{"compound": "wurtzite-derived Mg2PN3", "system": "uniaxial [010] strain of -2.4%", "method": "DFT (PBEsol)", "energy relative to the unstrained cell [meV/atom]": 4.031, "uniaxial stress, positive in tension [GPa]": -4.836}
{"compound": "TaRuSi", "space_group": "Pnma, orthorhombic", "method": "PET-OMat-S (machine-learned potential)", "formation energy [eV/atom]": -0.66}
{"compound": "MgHgS2", "space_group": "P3m1", "method": "DFT-LDA", "remark": "without LO-TO splitting", "highest zone-center phonon [cm-1]": 345}
{"compound": "ordered Cs0.25Rb0.25K0.5CaAs", "space_group": "I4mm, tetragonal", "method": "HSE06 hybrid DFT", "calculated smallest direct gap [eV]": 2.181}
{"compound": "HgTlN3O6", "space_group": "R3, rhombohedral", "method": "SevenNet-l3i5 (machine-learned potential)", "bulk modulus [GPa]": 15}
{"compound": "TiAlN2", "space_group": "Cm, monoclinic", "method": "HSE06 hybrid DFT", "remark": "doubtful: it includes the strain energy of another functional's geometry", "energy relative to the P3m1 order [meV/atom]": -80.49}
{"compound": "Hf2RuAl3", "space_group": "P6_3/mmc, hexagonal", "method": "MACE-MPA-0 (machine-learned potential)", "elastic constant C44 [GPa]": 89.88, "Poisson's ratio (Hill average)": 0.295, "longitudinal speed of sound in a polycrystal [km/s]": 5.173, "transverse speed of sound in a polycrystal [km/s]": 2.790, "elastic Debye temperature [K]": 361.8}
{"compound": "ordered CuIn0.25Ga0.25Al0.5S2", "space_group": "Amm2, orthorhombic", "system": "uniaxial [100] strain of -1%", "method": "DFT (PBEsol)", "hole mass (harmonic mean over directions) [m_e]": 0.413, "energy relative to the unstrained cell [meV/atom]": 0.617, "uniaxial stress, positive in tension [GPa]": -0.970}
{"compound": "ordered Cd0.75Hg0.25Te", "space_group": "R3m, rhombohedral", "method": "HSE06 hybrid DFT", "density [g/cm³]": 6.158, "mean distance to the nearest neighbour [Å]": 2.841, "lattice constant a [Å]": 4.642, "lattice constant c [Å]": 45.45, "mean distance from the Te site to its 4 nearest neighbours [Å]": 2.842}
{"compound": "SrCu2GeSe4", "space_group": "P3221", "method": "MS0", "remark": "doubtful: the cell isn't fully relaxed", "volume [Å³/atom]": 24.2}
{"compound": "SbCuTe2", "space_group": "P2_1/m, monoclinic", "method": "PET-OMat-S (machine-learned potential)", "formation energy [eV/atom]": -0.07}
{"compound": "WCu4", "space_group": "R-3m, rhombohedral", "method": "EAM (force field)", "remark": "without LO-TO splitting", "highest zone-center phonon [cm-1]": 244}